{"compound": "beta-Ga2O3", "space_group": "No. 12", "system": "silicon on the gallium site next to the oxygen self-interstitial, charge 0, spin 1/2, on the Ga site with 4 O at a mean 1.84 Å, about C1 symmetry, nucleus: Ga with 6 O at 1.93 to 2.12 Å, 2.6 Å from the atom with the most spin", "method": "HSE06", "remark": "this charge is never the stable one; the isotropic part lacks core polarization", "⁶⁹Ga A-tensor eigenvalue of least magnitude [MHz]": -20.4, "⁶⁹Ga principal hyperfine coupling constant (second largest in magnitude) [MHz]": -21.1, "⁶⁹Ga principal hyperfine coupling constant (largest in magnitude) [MHz]": -22.3}
{"compound": "GaN", "system": "magnesium on the gallium site, charge 0, spin 1/2, about C1 symmetry, nucleus: Ga with 4 N at 1.91 to 1.96 Å, 1.91 Å from the atom with the most spin, mean of 2 alike, the lower in isotropic coupling's size of 2 such", "method": "HSE06", "remark": "may not be the lowest state of this charge; the cell is far too small for this state; the isotropic part lacks core polarization", "⁶⁹Ga A-tensor eigenvalue of least magnitude [MHz]": -27.9, "⁶⁹Ga principal hyperfine coupling constant (second largest in magnitude) [MHz]": -28.9, "⁶⁹Ga principal hyperfine coupling constant (largest in magnitude) [MHz]": -30.4}
{"compound": "ZnGaInO4", "space_group": "No. 10", "system": "cobalt on the gallium site, Ga and Zn ordered in rows, charge 0, spin 2, about Cs symmetry, nucleus: Ga with 5 O at 1.88 to 2.10 Å, 3.08 Å from the atom with the most spin", "method": "HSE06", "remark": "the isotropic part lacks core polarization", "⁶⁹Ga A-tensor eigenvalue of least magnitude [MHz]": -7.02, "⁶⁹Ga principal hyperfine coupling constant (second largest in magnitude) [MHz]": -8.26, "⁶⁹Ga principal hyperfine coupling constant (largest in magnitude) [MHz]": -8.52}